Calculated properties

Within mBJ, wurtzite ZnO (P63mc) (-3% biaxial strain in the (10-10) plane, other dimensions held) is found to have a theoretical bandgap of 2.67 eV. As measured, unstrained ZnO (P63mc) has a band gap of 3.4 eV (0 K). Within mBEEF, trigonal LaScCN2O2 (P3m1) is found to have a theoretical bandgap of 3.85 eV. orthorhombic FrHO (Cmc2_1) was studied in HSE06, where its theoretical bandgap equals 4.45 eV. trigonal ordered Ga0.5Al1.5BP3 (P3m1) (fixed GaAl3B2As6 cell) was studied in r²SCAN0, where its theoretical bandgap equals 2.30 eV.